Simulation summary

At the r²SCAN level, YIn5 (Cmmm) shows a magnetization M of 0.0 μ_B/atom.
According to HSE06+D3, ScSb3Te6 (R-3m) has a magnetization M of 0.0 μ_B/atom.
According to r²SCAN, HfZr2Si2 (P4/mbm) has a magnetization M of 0.0 μ_B/atom.
At the r²SCAN level, CaAl2O4 (Fd-3m) shows a magnetization M of 0.0 μ_B/atom.
At the r²SCAN level, Mg3Pt2Hg (P4/mmm) shows a magnetization M of 0.0 μ_B/atom.
At the r²SCAN level, Ba2SrTeO6 (R-3) shows a magnetization M of 0.0 μ_B/atom.
At the r²SCAN+rVV10 level, ZrAsTe (Immm) shows a magnetization M of 0.0 μ_B/atom.
At the r²SCAN level, Ca2Ni2Rh (Immm) shows a magnetization M of 0.0 μ_B/atom.
According to r²SCAN+U, NiTiTeO6 (P312) has a magnetization M of 0.0 μ_B/atom.
According to r²SCAN+rVV10, MgRhBi (Cmcm) has a magnetization M of 0.0 μ_B/atom.
At the HSE level, Sc4C3 (I-43d) shows a magnetization M of 0.0 μ_B/atom.
According to r²SCAN, Sr2Nb5O9 (P4/mmm) has a magnetization M of 0.0 μ_B/atom.
At the HSE level, tetragonal chalcocite (Cu2S) shows a magnetization M of 0.0 μ_B/atom.
According to GGA-PBEsol, Sc3HfO (Pm-3m) has a magnetization M of 0.0 μ_B/atom.
According to revTPSS, BaAg3Al5 (Cmcm) has a magnetization M of 0.0 μ_B/atom.
According to r²SCAN, BaCa5O6 (C2/m) has a magnetization M of 0.0 μ_B/atom.
According to r²SCAN+rVV10, HgAsP (R3m) has a magnetization M of 0.0 μ_B/atom.
According to PBE0, KZrF5 (P-1) has a magnetization M of 0.0 μ_B/atom.
According to r²SCAN, SrY2O4 (Cmcm) has a magnetization M of 0.0 μ_B/atom.
According to r²SCAN+rVV10, Ba2TeO5 (Pnma) has a magnetization M of 0.0 μ_B/atom.
According to r²SCAN, Zr8O3N (P2/m) has a magnetization M of 0.0 μ_B/atom.
According to r²SCAN, Y2Ge2O7 (P21/m) has a magnetization M of 0.0 μ_B/atom.
At the r²SCAN+rVV10 level, Sb4P3S (Pm) shows a magnetization M of 0.0 μ_B/atom.
According to r²SCAN, ZrSi2-type TiGe2 has a magnetization M of 0.0 μ_B/atom.
According to r²SCAN, YSc2Sb (Cmcm) has a magnetization M of 0.0 μ_B/atom.
At the r²SCAN level, Ni8AlSi2 (R-3c) shows a magnetization M of 0.0 μ_B/atom.
According to r²SCAN, Y2MnS4 (Cmc21) has a magnetization M of 0.0 μ_B/atom.
According to r²SCAN, Ba6Ga2O8(O2) (I4/m) has a magnetization M of 0.0 μ_B/atom.
At the r²SCAN+rVV10 level, MgCdZn2S4 (I-4) shows a magnetization M of 0.0 μ_B/atom.
According to optB86b-vdW, ZrSb2H (R3m) has a magnetization M of 0.0 μ_B/atom.
According to r²SCAN, VPd6Al (P4/mmm) has a magnetization M of 0.0 μ_B/atom.
At the revTPSS level, Ta4CoC2 (Cmcm) shows a magnetization M of 0.0 μ_B/atom.